First-principles data

According to PBE0-D3(BJ), gaseous W(NtBu)2(NMe2)2 has a shortest centre–ligand W–N bond length of 1.756 Å, a max. W-N bond length (central atom to ligand) of 1.961 Å, an intrinsic atomic orbital charge on the central W of 1.49 e and a q(W) of the central atom from Bader analysis of 2.55 e.